At the r2SCAN+rVV10, for the best-conducting or the mean polarisation level, MoOClF (space group Immm) shows a photon energy at which transitions between bands give an ε2 of 1 for the best-conducting or the mean polarisation of 0.61 eV and an energy of the lowest plasmon for the best-conducting or the mean polarisation of 2.45 eV.
According to r2SCAN, for the best-conducting or the mean polarisation, ZrBrClF (space group P2_1/m) has a photon energy at which transitions between bands give an ε2 of 1 for the best-conducting or the mean polarisation of 0.37 eV and an energy of the lowest plasmon for the best-conducting or the mean polarisation of 2.50 eV.
According to r2SCAN, for the best-conducting or the mean polarisation, rock-salt tin antimonide has a photon energy at which transitions between bands give an ε2 of 1 for the best-conducting or the mean polarisation of 0.60 eV and an energy of the lowest plasmon for the best-conducting or the mean polarisation of 4.99 eV.
At the r2SCAN+rVV10, for the best-conducting or the mean polarisation level, In2Te (space group P-3m1) shows a photon energy at which transitions between bands give an ε2 of 1 for the best-conducting or the mean polarisation of 0.36 eV and an energy of the lowest plasmon for the best-conducting or the mean polarisation of 12.64 eV.
According to r2SCAN, for the best-conducting or the mean polarisation, IrI2F2 (space group Cmmm) has a photon energy at which transitions between bands give an ε2 of 1 for the best-conducting or the mean polarisation of 1.25 eV and an energy of the lowest plasmon for the best-conducting or the mean polarisation of 2.90 eV.
According to r2SCAN+rVV10, for the best-conducting or the mean polarisation, WOF2 (space group C2/m) has a photon energy at which transitions between bands give an ε2 of 1 for the best-conducting or the mean polarisation of 4.46 eV and an energy of the lowest plasmon for the best-conducting or the mean polarisation of 3.46 eV.
At the r2SCAN+rVV10, for the best-conducting or the mean polarisation level, RbYI3 (space group P6_3/m) shows a photon energy at which transitions between bands give an ε2 of 1 for the best-conducting or the mean polarisation of 0.52 eV and an energy of the lowest plasmon for the best-conducting or the mean polarisation of 1.65 eV.
According to r2SCAN, for the best-conducting or the mean polarisation, CsNaAu (space group Cmcm) has a photon energy at which transitions between bands give an ε2 of 1 for the best-conducting or the mean polarisation of 0.41 eV.
According to r2SCAN, for the best-conducting or the mean polarisation, Li4AgH3 (space group R-3m) has a photon energy at which transitions between bands give an ε2 of 1 for the best-conducting or the mean polarisation of 0.48 eV and an energy of the lowest plasmon for the best-conducting or the mean polarisation of 2.76 eV.
At the r2SCAN+rVV10, for the best-conducting or the mean polarisation level, Mg3InS4 (space group P4/mmm) shows a photon energy at which transitions between bands give an ε2 of 1 for the best-conducting or the mean polarisation of 3.58 eV and an energy of the lowest plasmon for the best-conducting or the mean polarisation of 1.75 eV.
According to r2SCAN, for the best-conducting or the mean polarisation, ZrCl3 (space group R-3c) has a photon energy at which transitions between bands give an ε2 of 1 for the best-conducting or the mean polarisation of 4.97 eV and an energy of the lowest plasmon for the best-conducting or the mean polarisation of 2.40 eV.
At the r2SCAN+rVV10, for the best-conducting or the mean polarisation level, KThSe4 (space group Cmmm) shows a photon energy at which transitions between bands give an ε2 of 1 for the best-conducting or the mean polarisation of 1.65 eV and an energy of the lowest plasmon for the best-conducting or the mean polarisation of 13.71 eV.
According to r2SCAN+rVV10, for the best-conducting or the mean polarisation, CaSiH (space group Cmcm) has a photon energy at which transitions between bands give an ε2 of 1 for the best-conducting or the mean polarisation of 0.51 eV and an energy of the lowest plasmon for the best-conducting or the mean polarisation of 1.85 eV.
According to PBEsol, for the best-conducting or the mean polarisation, CaGaSi (space group P-6m2) (wavelength: 555, thickness: 10) has a photon energy at which transitions between bands give an ε2 of 1 for the best-conducting or the mean polarisation of 0.63 eV.
At the r2SCAN, for the best-conducting or the mean polarisation level, YAcSe2 (space group R3m) shows a photon energy at which transitions between bands give an ε2 of 1 for the best-conducting or the mean polarisation of 0.36 eV and an energy of the lowest plasmon for the best-conducting or the mean polarisation of 12.23 eV.
At the r2SCAN+rVV10, for the best-conducting or the mean polarisation level, 1T-HfTe2 (space group P-3m1) shows a photon energy at which transitions between bands give an ε2 of 1 for the best-conducting or the mean polarisation of 0.86 eV.
According to r2SCAN, for the best-conducting or the mean polarisation, NaCu2O3 (space group Cmmm) has a photon energy at which transitions between bands give an ε2 of 1 for the best-conducting or the mean polarisation of 0.56 eV.
According to r2SCAN, for the best-conducting or the mean polarisation, ZnSe (space group Fm-3m) has a photon energy at which transitions between bands give an ε2 of 1 for the best-conducting or the mean polarisation of 2.31 eV and an energy of the lowest plasmon for the best-conducting or the mean polarisation of 0.71 eV.
According to r2SCAN, for the best-conducting or the mean polarisation, Sr3Cu2O4Br2 (space group I4/mmm) has a photon energy at which transitions between bands give an ε2 of 1 for the best-conducting or the mean polarisation of 1.57 eV and an energy of the lowest plasmon for the best-conducting or the mean polarisation of 1.58 eV.
At the r2SCAN+rVV10, for the best-conducting or the mean polarisation level, KBa(BH4)2 (space group R-3m) shows a photon energy at which transitions between bands give an ε2 of 1 for the best-conducting or the mean polarisation of 0.57 eV and an energy of the lowest plasmon for the best-conducting or the mean polarisation of 2.34 eV.
At the r2SCAN, for the best-conducting or the mean polarisation level, CaAlB4 (space group Cmmm) shows a photon energy at which transitions between bands give an ε2 of 1 for the best-conducting or the mean polarisation of 0.53 eV.
At the r2SCAN+rVV10, for the best-conducting or the mean polarisation level, CaTaO3 (space group Cmcm) shows a photon energy at which transitions between bands give an ε2 of 1 for the best-conducting or the mean polarisation of 0.32 eV and an energy of the lowest plasmon for the best-conducting or the mean polarisation of 2.58 eV.
At the r2SCAN+rVV10, for the best-conducting or the mean polarisation level, AgHg2SbF6 (space group P-31m) shows a photon energy at which transitions between bands give an ε2 of 1 for the best-conducting or the mean polarisation of 1.05 eV and an energy of the lowest plasmon for the best-conducting or the mean polarisation of 3.54 eV.
At the r2SCAN, for the best-conducting or the mean polarisation level, RhTe2 (space group Fm-3m) shows a photon energy at which transitions between bands give an ε2 of 1 for the best-conducting or the mean polarisation of 0.63 eV and an energy of the lowest plasmon for the best-conducting or the mean polarisation of 7.45 eV.
According to r2SCAN+rVV10, for the best-conducting or the mean polarisation, PbZrCl2 (space group P-3m1) has a photon energy at which transitions between bands give an ε2 of 1 for the best-conducting or the mean polarisation of 0.97 eV and an energy of the lowest plasmon for the best-conducting or the mean polarisation of 1.48 eV.
At the r2SCAN, for the best-conducting or the mean polarisation level, Ca2BrF2 (space group P4/nmm) shows a photon energy at which transitions between bands give an ε2 of 1 for the best-conducting or the mean polarisation of 5.25 eV and an energy of the lowest plasmon for the best-conducting or the mean polarisation of 1.62 eV.
At the r2SCAN, for the best-conducting or the mean polarisation level, TiNbS4 (space group P2/m) shows a photon energy at which transitions between bands give an ε2 of 1 for the best-conducting or the mean polarisation of 0.53 eV.
At the r2SCAN+rVV10, for the best-conducting or the mean polarisation level, Ca2C6P (space group P-3m1) shows a photon energy at which transitions between bands give an ε2 of 1 for the best-conducting or the mean polarisation of 1.40 eV and an energy of the lowest plasmon for the best-conducting or the mean polarisation of 8.25 eV.
According to r2SCAN, for the best-conducting or the mean polarisation, LiY2Ti2O5S2 (space group Immm) has a photon energy at which transitions between bands give an ε2 of 1 for the best-conducting or the mean polarisation of 3.00 eV and an energy of the lowest plasmon for the best-conducting or the mean polarisation of 1.19 eV.
According to r2SCAN+rVV10, for the best-conducting or the mean polarisation, CsPd4Si4 (space group I4/m) has a photon energy at which transitions between bands give an ε2 of 1 for the best-conducting or the mean polarisation of 0.70 eV and an energy of the lowest plasmon for the best-conducting or the mean polarisation of 0.73 eV.
According to r2SCAN, for the best-conducting or the mean polarisation, Cs2In3 (space group I4/mmm) has a photon energy at which transitions between bands give an ε2 of 1 for the best-conducting or the mean polarisation of 0.40 eV.
At the r2SCAN+rVV10, for the best-conducting or the mean polarisation level, KTa3S6 (space group R32) shows a photon energy at which transitions between bands give an ε2 of 1 for the best-conducting or the mean polarisation of 2.43 eV and an energy of the lowest plasmon for the best-conducting or the mean polarisation of 1.11 eV.